Calculated properties

When Sr2SBr2 (R-3m, #166) is calculated with PET-OMAD-S+D3(BJ) (machine-learned potential), the enthalpy of formation is -2.36 eV/atom.
We ran SevenNet-0 (machine-learned potential) on Mg2CdTeSe2 (Cc, #9) and found that its enthalpy of formation is -0.94 eV/atom.
When MgBeAsH (P3m1, #156) is calculated with MACE-MPA-0 (machine-learned potential), the enthalpy of formation is -0.27 eV/atom.
We ran MACE-MPA-0 (machine-learned potential) on SrIn5 (P6/mmm, #191) and found that its enthalpy of formation is -0.22 eV/atom.
We ran GGA-PBEsol on AuInS2 (I-42d) and found that its enthalpy of formation is -0.30 eV/atom.
We ran r²SCAN on K3InCl6 (R-3, #148) and found that its enthalpy of formation is -1.94 eV/atom.
We ran r²SCAN+D3(BJ) on V2S5 (C2/c, #15) and found that its enthalpy of formation is -0.90 eV/atom.
We ran DFT-LDA on CsNa2InCl6 (R3, #146) and found that its enthalpy of formation is -1.74 eV/atom.
When TiTa2AlC2 (P63/mmc, #194) is calculated with r²SCAN, the enthalpy of formation is -0.81 eV/atom.
When WZrO4 (Imm2, #44) is calculated with WC (remark: doubtful: it includes the strain energy of another functional's geometry), the enthalpy of formation is -2.44 eV/atom.
We ran PET-OMat-S+D3(BJ) (machine-learned potential) on Ba2Sr2SbBr5 (Immm, #71) and found that its enthalpy of formation is -2.13 eV/atom.
When InGa2AsNSb (P1, #1) is calculated with r²SCAN, the enthalpy of formation is -0.18 eV/atom.
We ran GGA-PBEsol on Sr2Cu2Al (Immm) and found that its enthalpy of formation is -0.12 eV/atom.
We ran rev-vdW-DF2 on Co2GaGe (Fm-3m, #225) and found that its enthalpy of formation is -0.18 eV/atom.
When Sn3PbSe2Te2 (Fmm2) is calculated with optB86b-vdW, the enthalpy of formation is -0.39 eV/atom.
When Ga3AsSb2 (Cmc21, #36) is calculated with HSE (remark: doubtful: it includes the strain energy of another functional's geometry), the enthalpy of formation is -0.29 eV/atom.
We ran GGA-PBEsol on LuRhH6 (R-3m) and found that its enthalpy of formation is -0.41 eV/atom.
When Al4PAs2Sb (P-4m2) is calculated with r²SCAN, the enthalpy of formation is -0.53 eV/atom.
We ran GGA-PBEsol on LiZrIrPb (F-43m, #216) and found that its enthalpy of formation is -0.53 eV/atom.
We ran rev-vdW-DF2 on Sn3Ge3Se2Te4 (Cm) (remark: doubtful: it includes the strain energy of another functional's geometry) and found that its enthalpy of formation is -0.24 eV/atom.
We ran DFT-LDA on K2RuZnC6N6 (Fm-3m, #225) (remark: doubtful: it includes the strain energy of another functional's geometry) and found that its enthalpy of formation is -0.15 eV/atom.
When MgAu3In2 (P-3m1, #164) is calculated with rMS-RPBEl (remark: doubtful: it includes the strain energy of another functional's geometry), the enthalpy of formation is -0.31 eV/atom.
When BaGaSi (P-6m2, #187) is calculated with PET-OMat-S (machine-learned potential), the enthalpy of formation is -0.44 eV/atom.
We ran optB86b-vdW on InGa6P5As2 (R3m) (remark: doubtful: it includes the strain energy of another functional's geometry) and found that its enthalpy of formation is -0.32 eV/atom.
When Mg2Zn3Se3TeS (Cm, #8) is calculated with GGA-PBEsol, the enthalpy of formation is -0.82 eV/atom.
When PbSn3Te3Se (Amm2, #38) is calculated with GGA-PBEsol, the enthalpy of formation is -0.34 eV/atom.
We ran GGA-PBEsol on Hf6NiGa2 (P-62m, #189) and found that its enthalpy of formation is -0.41 eV/atom.
When Ag2LiAsTe4 (I-4, #82) is calculated with r²SCAN+D3(BJ) (remark: doubtful: it includes the strain energy of another functional's geometry), the enthalpy of formation is -0.16 eV/atom.
We ran GGA-PBEsol on Ga3SbN3As (P3m1, #156) and found that its enthalpy of formation is -0.10 eV/atom.
When RbNaZn2P2 (P-3m1, #164) is calculated with SCAN (remark: doubtful: it includes the strain energy of another functional's geometry), the enthalpy of formation is -0.52 eV/atom.
When Ba2Pt2ZnCd (C2/m, #12) is calculated with GGA-PBEsol, the enthalpy of formation is -0.57 eV/atom.
We ran r²SCAN+SOC on InCdBiCl6 (P312) and found that its enthalpy of formation is -1.14 eV/atom.